Simulation summary

With PBEsol, we obtain for ScMnO3 (space group P63/mmc) a net spin moment of 0.75 μ_B/atom.
Calculations on manganese aluminium boride MAB phase with r2SCAN yield a net spin moment of 0.73 μ_B/atom.
With PBEsol, we obtain for Br3CuPRb4 (space group #187) (at 0.5 GPa) a net spin moment of 0.02 μ_B/atom.
With PBE, we obtain for CoMo (space group #221) (remark: not the ground state) a net spin moment of 1.03 μ_B/atom.